DFT results

Compound, Method, Transition-state Si–Br bond length for the bond being broken [Å], Magnitude of the imaginary frequency at the transition state in the rigid-slab approximation [cm-1], net Bader charge of the adsorbate at the transition state [e], ZPE correction to the forward barrier [eV]
SiH3Br* → SiH3* + Br* on the Si-terminated tetragonal WSi2(112) surface, rev-vdW-DF2, 2.42, 128, -0.08, -0.02